DFT results

r2SCAN ΔSCF on r2SCAN+rVV10 geometries predicts that a surface Hf atom (bonded to 6 O, and to O of the adsorbate; 3.2 Å below the adsorbate-free surface's top heavy atom) beside intact adsorbed EtCOOH on amorphous HfO2 surface at a coverage of 6.7 OH per nm² (coverage 0.84 × 10¹⁴ cm⁻²) (remark: its lab check passed, but had no case like this; one small patch, and a learned potential made the glass; less sure for a transition metal in a compound) has a core-level Hf 4f7/2 binding-energy shift (relative to the substrate's own line) of 0.39 eV, an initial-state part of the Hf 4f7/2 shift (relative to the substrate's own line) of 0.29 eV and a final-state (screening) part of the Hf 4f7/2 shift (relative to the substrate's own line) of 0.10 eV.